Calculated properties

[r2SCAN on HSE06 geometries] monoclinic gallium oxide, Be_{Ga}-Fe_{Ga} complex, charge -1, spin 5/2, on the Ga site with 4 O at a mean 1.84 Å and the Ga site with 6 O at a mean 2.00 Å, about C1 symmetry, nucleus: Fe with 6 O at 1.91 to 2.26 Å, part of the defect and with the most spin (remark: transition-metal guests' couplings missed their lab check; the orbital term is left out, and may be large): isotropic ⁵⁷Fe hyperfine coupling constant A_iso = -16.3 MHz, anisotropic ⁵⁷Fe hyperfine coupling constant b (A∥ = a + 2b) = 0.15 MHz